C16H12BrClO2S (space group P-1) was studied in r²SCAN+rVV10, where its electrons per atom (filled shells, S 3p) equals 2.7, its band centre from the valence band top (filled shells, S 3p) equals -5.01 eV, its electrons per atom (filled shells, Br 4p) equals 5.0, its band centre from the valence band top (filled shells, Br 4p) equals -2.32 eV, its electrons per atom (filled shells, Cl 3p) equals 5.1 and its band centre from the valence band top (filled shells, Cl 3p) equals -3.20 eV.
Within r²SCAN, Ca3GaP3 (space group Pnma) is found to have an electrons per atom (filled shells, Ga 4s) of 1.1, a band centre from the valence band top (filled shells, Ga 4s) of -7.53 eV, an electrons per atom (filled shells, Ga 4p) of 2.1, an electrons per atom (filled shells, P 3p) of 4.6 and a band centre from the valence band top (filled shells, P 3p) of -1.91 eV.
Within r²SCAN+rVV10, K2Cd2OSe2 (space group C2/m) is found to have an electrons per atom (filled shells, K 3p) of 6.0, a band centre from the valence band top (filled shells, K 3p) of -13.03 eV, an electrons per atom (filled shells, Cd 4d) of 10, a band centre from the valence band top (filled shells, Cd 4d) of -7.58 eV, an electrons per atom (filled shells, O 2p) of 5.4 and a band centre from the valence band top (filled shells, O 2p) of -1.24 eV.
Within r²SCAN, Ba3Rh4Ge16 (space group I4/mmm) is found to have an electrons per atom (filled shells, Ge 4p) of 2.7 and a band centre from the Fermi level (filled shells, Ge 4p) of -3.40 eV.